Simulation summary

Q: What does r²SCAN give for Ag1 Al1 S4 Sn1 (space group I-4, #82) ((001)-plane biaxial strain: -0.8%)?
A: The εs is 8.4.

Q: What does r²SCAN give for ordered Ba2Sn0.5Si0.5Se4 (space group Pm, #6) (lattice fixed to that of Ba4SnSiS8)?
A: The εs is 12.7.

Task: estimate the r²SCAN result for cubic cadmium peroxide ((110)-plane biaxial strain: -3.6%).
Answer: εs 9.1

Q: What does r²SCAN give for MgO (space group P3m1) (+1.2% shear strain between [1-100] and [11-20])?
A: The εs is 5.7.
Measurements on unstrained MgO (phase not stated) find a static permittivity of 9.9 (77 K, microwave).

Task: estimate the GGA-PBEsol result for Cs2 F6 K1 Rh1 (space group Fm-3m, #225).
Answer: εs 7.4

Q: What does r²SCAN give for Ba1 Cd1 Se4 Ti1 (space group P4/nbm, #125) (lattice fixed to that of BaZnTiSe4)?
A: The εs is 8.3.

Task: estimate the GGA-PBEsol result for Ba2 Nb2 O7 (space group C2/m, #12).
Answer: εs 8.5

Q: What does SOGGA give for Ir1 Rb1 S2 (space group R-3m, #166)?
A: The εs is 11.4.

Q: What does r²SCAN give for Sr2ZnO2Br2 (space group C2/m)?
A: The εs is 10.8.

Task: estimate the GGA-PBEsol result for CaSb2TiO6 (space group R3).
Answer: εs 17.7

Task: estimate the r²SCAN result for Ba2 Cl1 O3 Sc1 (space group P4/nmm, #129).
Answer: εs 16.2

Task: estimate the r²SCAN result for ordered InTe0.5S0.5 (space group Pmn2_1, #31) ([001] axis strained uniaxially by +2%).
Answer: εs 16.8

Q: What does r²SCAN give for Cs3 P1 S3 (space group R3m, #160)?
A: The εs is 8.8.

Task: estimate the r2SCAN+D3(BJ) result for Cl6 K2 Rb1 Sc1 (space group R-3, #148) ([11-20] axis strained uniaxially by +1.5%).
Answer: εs 5.6

Q: What does GGA-PBEsol give for Cl3 Li7 O2 (space group I4/mmm, #139) (lattice fixed to that of Li7O2Br3)?
A: The εs is 32.2.

Q: What does r2SCAN+D3(BJ) give for Ag1 O2 Sr1 (space group C2/m, #12) (remark: doubtful)?
A: The εs is 17.8.

Q: What does r²SCAN give for Cs3ScF6 (tricesium hexafluoroscandate) (space group I4/m, #87)?
A: The εs is 8.7.

Task: estimate the r2SCAN+D4 result for CuBC4N4 (copper(I) tetracyanoborate) (space group P-43m, #215) ((001)-plane biaxial strain: -2.4%).
Answer: εs 3.3

Q: What does SOGGA11 give for Be1 H1 Sb1 Sr1 (space group P3m1, #156)?
A: The εs is 13.8.

Q: What does GGA-PBEsol give for cubic double perovskite strontium aluminum tantalate?
A: The εs is 25.8.
Experimentally, Sr2AlTaO6 (Fm-3m) has a static permittivity of 12.

Task: estimate the GGA-PBEsol result for B3 In2 N5 (space group I-4m2, #119) (at p = 2 GPa) (remark: doubtful: two programs disagree under PBEsol).
Answer: εs 19.2

Q: What does r²SCAN give for Cu2 Mg1 S2 Se2 Si1 (space group C2, #5)?
A: The εs is 8.8.

Task: estimate the r²SCAN result for Cs2PdH4 (space group P42/mnm) (+3.6% uniaxial strain along [001]).
Answer: εs 5.8

Task: estimate the r²SCAN result for Ca1 O6 Ti1 Y2 (space group R3, #146).
Answer: εs 18.3

Q: What does r²SCAN give for O6 Sc2 Sn1 Zn1 (space group R3, #146)?
A: The εs is 16.8.

Q: What does r2SCAN+D3(BJ)-ATM give for NiAs-type magnesium telluride ((0001)-plane biaxial strain: +0.5%)?
A: The εs is 17.7.
When unstrained MgTe (β, wurtzite, P63mc) is measured, the static permittivity is 6.1.

Q: What does GGA-PBEsol give for ordered Al0.6In0.4As (space group Imm2, #44) (remark: doubtful)?
A: The εs is 13.6.

Q: What does GGA-PBEsol give for Au1 K3 S2 (space group R-3c, #167)?
A: The εs is 6.8.

Task: estimate the r²SCAN result for Ge2 S6 Si1 (space group Fdd2, #43).
Answer: εs 6.0

Q: What does r²SCAN give for Cl4 Cs2 I2 Te1 (space group I4/mmm, #139) (at p = 4.5 GPa)?
A: The εs is 8.1.

Q: What does r²SCAN give for ordered KYSe1.5S0.5 (space group Cm, #8)?
A: The εs is 11.4.

Q: What does GGA-PBEsol give for ilmenite cadmium metastannate (space group R-3, #148) ((10-10)-plane biaxial strain: +2.4%) (remark: doubtful)?
A: The εs is 13.9.